DFT results

- low-cristobalite SiO2 (101) facet terminated by single silanols at 4.9/nm², N atom (in a molecule with no bond to the surface; bonded to H, N and C; accepting an H bond from O) of intact adsorbed tBuNHNH2, adsorbed at an areal density of 0.61/nm²: r2SCAN ΔSCF on r2SCAN+rVV10 geometries (remark: its lab check passed, but had no case like this) N 1s binding energy (referenced to the vacuum level of the adsorbate-free surface, calibrated to one measured line) 406.06 eV
- CaAg2 (No. 74), (001) single crystal, transport along [100], fully diffuse surface scattering (p = 0): r2SCAN + a Boltzmann size-effect model (remark: not checked against measurements; its bulk resistivity comes from a calculation that missed its lab check) 295 K resistivity of a 5 nm-thick film 15.8 uOhm cm, 295 K resistivity of a 10 nm-thick film 11.1 uOhm cm, 295 K resistivity of a 20 nm-thick film 8.50 uOhm cm
- Zn on the Al sublattice at the Σ5 (310)[001] symmetric tilt GB of Cu3Au-type Al3Sc, 1.06 nm² per solute atom: PBEsol (remark: not checked against measurements) energy change on moving the solute from a substitutional site in bulk Al3Sc to the most stable segregation site -0.25 eV
- surface-fluorinated monoclinic HfO2(-111) (F coverage: 18.3 atoms/nm²), reaction Hf* + 4 F* + 2 Zn(C2H5)2(g) → Hf vacancy + HfF2(C2H5)2(g) + 2 ZnF(C2H5)(g) at a top Hf atom (originally bonded to 6 F; already out on the surface, 6.3 Å from its lattice site), rebuilt surface, 1.31 nm² simulation cell: ωB97M-V//r2SCAN+rVV10 (remark: r2SCAN+rVV10 missed its lab check on which materials etch; the surface has many rebuilt forms, and lower ones may exist; the surface is metastable, as it has a lower form) overall ΔE per removed atom 4.81 eV